First-principles data

HSE06 + Boltzmann transport with a constant mean free path predicts that In3S4 in Fd-3m (r2SCAN-optimized geometry) (remark: the same calculation in r2SCAN missed its lab check) has an ordinary RH (295 K, B → 0) of -8.94 ×10⁻¹⁰ m³/C.

PBEsol + Boltzmann transport with a constant relaxation time gives Hf2InC MAX phase (r2SCAN-optimized geometry) (remark: the same calculation in r2SCAN missed its lab check on Hall coefficients for a constant mean free path; the mean Hall coefficient's sign depends on the scattering that is assumed; so anisotropic that a polycrystal's value can lie far from the mean) an ordinary RH (B ∥ a, B → 0, 295 K) of -3.49 ×10⁻¹⁰ m³/C, a normal Hall coefficient at 295 K in a weak magnetic field parallel to c (negative for n-type conduction) of 2.08 ×10⁻¹⁰ m³/C and an orientation-averaged normal Hall coefficient at 295 K (low field, negative for n-type conduction) of -1.64 ×10⁻¹⁰ m³/C.

r²SCAN with spin–orbit coupling + Boltzmann transport with a constant relaxation time predicts that 1T'-TaTe2 (r2SCAN-optimized geometry with lattice parameters b < c < a) (remark: the same calculation in r2SCAN missed its lab check on Hall coefficients for a constant mean free path; without dispersion, so weakly bound layers or chains may lie too far apart; so anisotropic that a polycrystal's value can lie far from the mean) has an orientation-averaged normal Hall coefficient at 295 K (low field, negative for n-type conduction) of 6.03 ×10⁻¹⁰ m³/C.

r²SCAN + Boltzmann transport with electron-phonon scattering predicts that ScRu3C in Pm-3m (remark: this method missed its lab check on Hall coefficients for a constant mean free path) has an ordinary RH (295 K, B → 0) of 4.22 ×10⁻¹⁰ m³/C and a 295 K carrier Hall mobility (phonon scattering only) of 33 cm²/Vs.

PBEsol + Boltzmann transport with a constant relaxation time gives 1T-HfTe2 (r2SCAN-optimized geometry) (remark: the same calculation in r2SCAN missed its lab check on Hall coefficients for a constant mean free path; without dispersion, so weakly bound layers or chains may lie too far apart; it has a gap, or nearly one, in some functional, so may be no metal; the lattice has imaginary phonons at 295 K in one or more functionals; the mean Hall coefficient's sign depends on the scattering that is assumed; so anisotropic that a polycrystal's value can lie far from the mean) an ordinary RH (B ∥ a, B → 0, 295 K) of -49.3 ×10⁻¹⁰ m³/C, a normal Hall coefficient at 295 K in a weak magnetic field parallel to c (negative for n-type conduction) of 81.9 ×10⁻¹⁰ m³/C and an orientation-averaged normal Hall coefficient at 295 K (low field, negative for n-type conduction) of -5.54 ×10⁻¹⁰ m³/C.

r²SCAN with spin–orbit coupling + Boltzmann transport with a constant relaxation time predicts that NiAs-type CuSn (r2SCAN-optimized geometry) (remark: the same calculation in r2SCAN missed its lab check on Hall coefficients for a constant mean free path) has an ordinary RH (B ∥ a, B → 0, 295 K) of -0.330 ×10⁻¹⁰ m³/C, a normal Hall coefficient at 295 K in a weak magnetic field parallel to c (negative for n-type conduction) of -0.681 ×10⁻¹⁰ m³/C and an orientation-averaged normal Hall coefficient at 295 K (low field, negative for n-type conduction) of -0.447 ×10⁻¹⁰ m³/C.

r²SCAN + Boltzmann transport with a constant mean free path predicts that CaCuBi in P6_3/mmc (r2SCAN-optimized geometry) (remark: this method missed its lab check; without dispersion, so weakly bound layers or chains may lie too far apart; its Fermi surface is small, so slight doping could change this greatly; it has a gap, or nearly one, in some functional, so may be no metal; the mean Hall coefficient's sign depends on the scattering that is assumed; the bands' parts of the mean Hall coefficient nearly cancel, so unequal scattering could change even its sign; so anisotropic that a polycrystal's value can lie far from the mean) has an ordinary RH (B ∥ a, B → 0, 295 K) of -224 ×10⁻¹⁰ m³/C, a normal Hall coefficient at 295 K in a weak magnetic field parallel to c (negative for n-type conduction) of 345 ×10⁻¹⁰ m³/C and an orientation-averaged normal Hall coefficient at 295 K (low field, negative for n-type conduction) of -34.4 ×10⁻¹⁰ m³/C.

PBEsol + Boltzmann transport with a constant mean free path gives Ti2PbC in P6_3/mmc (r2SCAN-optimized geometry) (remark: the same calculation in r2SCAN missed its lab check; so anisotropic that a polycrystal's value can lie far from the mean) an ordinary RH (B ∥ a, B → 0, 295 K) of -2.86 ×10⁻¹⁰ m³/C, a normal Hall coefficient at 295 K in a weak magnetic field parallel to c (negative for n-type conduction) of -2.22 ×10⁻¹⁰ m³/C and an orientation-averaged normal Hall coefficient at 295 K (low field, negative for n-type conduction) of -2.64 ×10⁻¹⁰ m³/C.

r²SCAN + Boltzmann transport with a constant relaxation time gives orthorhombic RuB2 (at the r2SCAN equilibrium geometry, lattice constants ordered a < c < b) (remark: this method missed its lab check on Hall coefficients for a constant mean free path; a component's sign depends on the scattering that is assumed) an ordinary RH (B ∥ a, B → 0, 295 K) of 0.416 ×10⁻¹⁰ m³/C, an ordinary Hall effect (OHE) coefficient in a weak b-axis magnetic field at 295 K (negative for electrons) of 2.97 ×10⁻¹⁰ m³/C, a normal Hall coefficient at 295 K in a weak magnetic field parallel to c (negative for n-type conduction) of 6.47 ×10⁻¹⁰ m³/C and an orientation-averaged normal Hall coefficient at 295 K (low field, negative for n-type conduction) of 3.29 ×10⁻¹⁰ m³/C.

LAK + Boltzmann transport with a constant mean free path gives BaAl2Ge2 in I4/mmm (r2SCAN structure) (remark: the same calculation in r2SCAN missed its lab check) an ordinary RH (B ∥ a, B → 0, 295 K) of 21.9 ×10⁻¹⁰ m³/C, a normal Hall coefficient at 295 K in a weak magnetic field parallel to c (negative for n-type conduction) of -2.55 ×10⁻¹⁰ m³/C and an orientation-averaged normal Hall coefficient at 295 K (low field, negative for n-type conduction) of 13.7 ×10⁻¹⁰ m³/C.

LAK + Boltzmann transport with a constant relaxation time gives SrAlSi in P-6m2 (r2SCAN-optimized geometry) (remark: the same calculation in r2SCAN missed its lab check on Hall coefficients for a constant mean free path; the mean Hall coefficient's sign depends on the scattering that is assumed) an ordinary RH (B ∥ a, B → 0, 295 K) of 1.74 ×10⁻¹⁰ m³/C, a normal Hall coefficient at 295 K in a weak magnetic field parallel to c (negative for n-type conduction) of -0.126 ×10⁻¹⁰ m³/C and an orientation-averaged normal Hall coefficient at 295 K (low field, negative for n-type conduction) of 1.12 ×10⁻¹⁰ m³/C.

HSE06 + Boltzmann transport with a constant mean free path predicts that Heusler ScCu2In (r2SCAN-optimized geometry) (remark: the same calculation in r2SCAN missed its lab check; the mean Hall coefficient's sign depends on the scattering that is assumed) has an ordinary RH (295 K, B → 0) of 0.519 ×10⁻¹⁰ m³/C.

HSE06 + Boltzmann transport with a constant relaxation time predicts that PtSbSe in P2_13 (r2SCAN-optimized geometry) (remark: the same calculation in r2SCAN missed its lab check on Hall coefficients for a constant mean free path; the mean Hall coefficient's sign depends on the scattering that is assumed) has an ordinary RH (295 K, B → 0) of -6.45 ×10⁻¹⁰ m³/C.

HSE06 + Boltzmann transport with a constant relaxation time gives Pt5AgSi in P4/mmm (r2SCAN-optimized geometry) (remark: the same calculation in r2SCAN missed its lab check on Hall coefficients for a constant mean free path; the mean Hall coefficient's sign depends on the scattering that is assumed; may not be converged) an ordinary RH (B ∥ a, B → 0, 295 K) of -0.711 ×10⁻¹⁰ m³/C, a normal Hall coefficient at 295 K in a weak magnetic field parallel to c (negative for n-type conduction) of -1.32 ×10⁻¹⁰ m³/C and an orientation-averaged normal Hall coefficient at 295 K (low field, negative for n-type conduction) of -0.913 ×10⁻¹⁰ m³/C.

LAK + Boltzmann transport with a constant relaxation time gives BaAu2Sb2 in P2_1/m (r2SCAN cell and atomic positions, with c > a > b) (remark: the same calculation in r2SCAN missed its lab check on Hall coefficients for a constant mean free path; without dispersion, so weakly bound layers or chains may lie too far apart; so anisotropic that a polycrystal's value can lie far from the mean) an orientation-averaged normal Hall coefficient at 295 K (low field, negative for n-type conduction) of 5.58 ×10⁻¹⁰ m³/C.

LAK + Boltzmann transport with a constant relaxation time predicts that Sc2Ni2In in P4/mbm (r2SCAN-optimized geometry) (remark: the same calculation in r2SCAN missed its lab check on Hall coefficients for a constant mean free path; so anisotropic that a polycrystal's value can lie far from the mean) has an ordinary RH (B ∥ a, B → 0, 295 K) of -0.277 ×10⁻¹⁰ m³/C, a normal Hall coefficient at 295 K in a weak magnetic field parallel to c (negative for n-type conduction) of -20.3 ×10⁻¹⁰ m³/C and an orientation-averaged normal Hall coefficient at 295 K (low field, negative for n-type conduction) of -6.94 ×10⁻¹⁰ m³/C.

RPBE + Boltzmann transport with electron-phonon scattering gives rocksalt YP (remark: the same calculation in r2SCAN missed its lab check on Hall coefficients for a constant mean free path) an ordinary RH (295 K, B → 0) of -9.50 ×10⁻¹⁰ m³/C and a 295 K carrier Hall mobility (phonon scattering only) of 31 cm²/Vs.

r²SCAN with spin–orbit coupling + Boltzmann transport with a constant relaxation time predicts that SrHg2In2 in I4/mmm (r2SCAN-optimized geometry) (remark: the same calculation in r2SCAN missed its lab check on Hall coefficients for a constant mean free path; a component's sign depends on the scattering that is assumed) has an ordinary RH (B ∥ a, B → 0, 295 K) of 0.905 ×10⁻¹⁰ m³/C, a normal Hall coefficient at 295 K in a weak magnetic field parallel to c (negative for n-type conduction) of -1.55 ×10⁻¹⁰ m³/C and an orientation-averaged normal Hall coefficient at 295 K (low field, negative for n-type conduction) of 0.085 ×10⁻¹⁰ m³/C.

HSE06 + Boltzmann transport with a constant relaxation time gives Zr2Ag in I4/mmm (r2SCAN-optimized geometry) (remark: the same calculation in r2SCAN missed its lab check on Hall coefficients for a constant mean free path; the mean Hall coefficient's sign depends on the scattering that is assumed) an ordinary RH (B ∥ a, B → 0, 295 K) of 7.02 ×10⁻¹⁰ m³/C, a normal Hall coefficient at 295 K in a weak magnetic field parallel to c (negative for n-type conduction) of 1.93 ×10⁻¹⁰ m³/C and an orientation-averaged normal Hall coefficient at 295 K (low field, negative for n-type conduction) of 5.32 ×10⁻¹⁰ m³/C.

PBEsol + Boltzmann transport with a constant relaxation time predicts that NbTe4 in P4/mcc (r2SCAN-optimized geometry) (remark: the same calculation in r2SCAN missed its lab check on Hall coefficients for a constant mean free path; without dispersion, so weakly bound layers or chains may lie too far apart; so anisotropic that a polycrystal's value can lie far from the mean) has an ordinary RH (B ∥ a, B → 0, 295 K) of -7.08 ×10⁻¹⁰ m³/C, a normal Hall coefficient at 295 K in a weak magnetic field parallel to c (negative for n-type conduction) of -44.5 ×10⁻¹⁰ m³/C and an orientation-averaged normal Hall coefficient at 295 K (low field, negative for n-type conduction) of -19.6 ×10⁻¹⁰ m³/C.

r²SCAN + Boltzmann transport with a constant relaxation time gives Heusler MgNi2In in Fm-3m (r2SCAN structure) (remark: this method missed its lab check on Hall coefficients for a constant mean free path; the mean Hall coefficient's sign depends on the scattering that is assumed) an ordinary RH (295 K, B → 0) of 0.101 ×10⁻¹⁰ m³/C.

LAK + Boltzmann transport with a constant mean free path gives tetragonal Mo5Si3 (r2SCAN-optimized geometry) (remark: the same calculation in r2SCAN missed its lab check) an ordinary RH (B ∥ a, B → 0, 295 K) of -2.23 ×10⁻¹⁰ m³/C, a normal Hall coefficient at 295 K in a weak magnetic field parallel to c (negative for n-type conduction) of 1.58 ×10⁻¹⁰ m³/C and an orientation-averaged normal Hall coefficient at 295 K (low field, negative for n-type conduction) of -0.962 ×10⁻¹⁰ m³/C.

HSE06 + Boltzmann transport with a constant mean free path predicts that Mg3In in R-3m (r2SCAN-optimized geometry) (remark: the same calculation in r2SCAN missed its lab check) has an ordinary RH (B ∥ a, B → 0, 295 K) of 1.11 ×10⁻¹⁰ m³/C, a normal Hall coefficient at 295 K in a weak magnetic field parallel to c (negative for n-type conduction) of -1.93 ×10⁻¹⁰ m³/C and an orientation-averaged normal Hall coefficient at 295 K (low field, negative for n-type conduction) of 0.098 ×10⁻¹⁰ m³/C.

r²SCAN + Boltzmann transport with a constant relaxation time gives RbAg5Se3 in P4/nbm (r2SCAN-optimized geometry) (remark: this method missed its lab check on Hall coefficients for a constant mean free path; its Fermi surface is small, so slight doping could change this greatly; a component's sign depends on the scattering that is assumed; so anisotropic that a polycrystal's value can lie far from the mean) an ordinary RH (B ∥ a, B → 0, 295 K) of -811 ×10⁻¹⁰ m³/C, a normal Hall coefficient at 295 K in a weak magnetic field parallel to c (negative for n-type conduction) of -600 ×10⁻¹⁰ m³/C and an orientation-averaged normal Hall coefficient at 295 K (low field, negative for n-type conduction) of -741 ×10⁻¹⁰ m³/C.

LAK + Boltzmann transport with a constant mean free path gives CaPtAl in Pnma (r2SCAN cell and atomic positions, with c > a > b) (remark: the same calculation in r2SCAN missed its lab check; the mean Hall coefficient's sign depends on the scattering that is assumed; so anisotropic that a polycrystal's value can lie far from the mean) an ordinary RH (B ∥ a, B → 0, 295 K) of 0.481 ×10⁻¹⁰ m³/C, an ordinary Hall effect (OHE) coefficient in a weak b-axis magnetic field at 295 K (negative for electrons) of -4.28 ×10⁻¹⁰ m³/C, a normal Hall coefficient at 295 K in a weak magnetic field parallel to c (negative for n-type conduction) of 1.96 ×10⁻¹⁰ m³/C and an orientation-averaged normal Hall coefficient at 295 K (low field, negative for n-type conduction) of -0.612 ×10⁻¹⁰ m³/C.

PBEsol + Boltzmann transport with a constant mean free path predicts that ScAuGe in P6_3mc (r2SCAN-optimized geometry) (remark: the same calculation in r2SCAN missed its lab check; a component's sign depends on the scattering that is assumed) has an ordinary RH (B ∥ a, B → 0, 295 K) of -33.9 ×10⁻¹⁰ m³/C, a normal Hall coefficient at 295 K in a weak magnetic field parallel to c (negative for n-type conduction) of 81.6 ×10⁻¹⁰ m³/C and an orientation-averaged normal Hall coefficient at 295 K (low field, negative for n-type conduction) of 4.58 ×10⁻¹⁰ m³/C.

r²SCAN with spin–orbit coupling + Boltzmann transport with a constant mean free path predicts that NiPdAs in P-62m (r2SCAN-optimized geometry) (remark: the same calculation in r2SCAN missed its lab check) has an ordinary RH (B ∥ a, B → 0, 295 K) of 0.825 ×10⁻¹⁰ m³/C, a normal Hall coefficient at 295 K in a weak magnetic field parallel to c (negative for n-type conduction) of -0.373 ×10⁻¹⁰ m³/C and an orientation-averaged normal Hall coefficient at 295 K (low field, negative for n-type conduction) of 0.426 ×10⁻¹⁰ m³/C.

r²SCAN with spin–orbit coupling + Boltzmann transport with a constant relaxation time gives beta-MoB in Cmcm (r2SCAN structure, axes c < a < b) (remark: the same calculation in r2SCAN missed its lab check on Hall coefficients for a constant mean free path) an ordinary RH (B ∥ a, B → 0, 295 K) of -0.815 ×10⁻¹⁰ m³/C, an ordinary Hall effect (OHE) coefficient in a weak b-axis magnetic field at 295 K (negative for electrons) of -0.834 ×10⁻¹⁰ m³/C, a normal Hall coefficient at 295 K in a weak magnetic field parallel to c (negative for n-type conduction) of -1.96 ×10⁻¹⁰ m³/C and an orientation-averaged normal Hall coefficient at 295 K (low field, negative for n-type conduction) of -1.20 ×10⁻¹⁰ m³/C.

HSE06 + Boltzmann transport with a constant mean free path gives Y5Ru2 in C2/c (r2SCAN-optimized geometry with lattice parameters b < c < a) (remark: the same calculation in r2SCAN missed its lab check) an orientation-averaged normal Hall coefficient at 295 K (low field, negative for n-type conduction) of -7.54 ×10⁻¹⁰ m³/C.

LAK + Boltzmann transport with a constant relaxation time gives LuNiGe3 in Cmmm (DFT-r2SCAN optimised structure, c0 < a0 < b0) (remark: the same calculation in r2SCAN missed its lab check on Hall coefficients for a constant mean free path; a component's sign depends on the scattering that is assumed; so anisotropic that a polycrystal's value can lie far from the mean) an ordinary RH (B ∥ a, B → 0, 295 K) of 0.908 ×10⁻¹⁰ m³/C, an ordinary Hall effect (OHE) coefficient in a weak b-axis magnetic field at 295 K (negative for electrons) of 2.63 ×10⁻¹⁰ m³/C, a normal Hall coefficient at 295 K in a weak magnetic field parallel to c (negative for n-type conduction) of 1.76 ×10⁻¹⁰ m³/C and an orientation-averaged normal Hall coefficient at 295 K (low field, negative for n-type conduction) of 1.76 ×10⁻¹⁰ m³/C.

LAK + Boltzmann transport with a constant relaxation time gives Zr2Al4C5 in R-3m (r2SCAN-optimized geometry) (remark: the same calculation in r2SCAN missed its lab check on Hall coefficients for a constant mean free path; so anisotropic that a polycrystal's value can lie far from the mean) an ordinary RH (B ∥ a, B → 0, 295 K) of 7.53 ×10⁻¹⁰ m³/C, a normal Hall coefficient at 295 K in a weak magnetic field parallel to c (negative for n-type conduction) of -11.2 ×10⁻¹⁰ m³/C and an orientation-averaged normal Hall coefficient at 295 K (low field, negative for n-type conduction) of 1.29 ×10⁻¹⁰ m³/C.

r²SCAN with spin–orbit coupling + Boltzmann transport with a constant mean free path gives PbTaSe2 in P-6m2 (r2SCAN structure) (remark: the same calculation in r2SCAN missed its lab check; the lattice has imaginary phonons at 295 K in one or more functionals; a component's sign depends on the scattering that is assumed; so anisotropic that a polycrystal's value can lie far from the mean) an ordinary RH (B ∥ a, B → 0, 295 K) of 6.51 ×10⁻¹⁰ m³/C, a normal Hall coefficient at 295 K in a weak magnetic field parallel to c (negative for n-type conduction) of 2.00 ×10⁻¹⁰ m³/C and an orientation-averaged normal Hall coefficient at 295 K (low field, negative for n-type conduction) of 5.01 ×10⁻¹⁰ m³/C.